Simulation summary

When PdHf$_{4}$N$_{2}$ (Cmcm) is calculated with r²SCAN, the mean Bader charge on hafnium atoms is 1.56 e, the mean Bader charge on palladium atoms is -2.20 e and the mean Bader charge on nitrogen atoms is -2.01 e.

We ran r²SCAN on Cu$_{16}$MgY$_{2}$ (R3m) and found that its mean Bader charge on yttrium atoms is 1.76 e, its mean Bader charge on magnesium atoms is 1.56 e and its mean Bader charge on copper atoms is -0.32 e.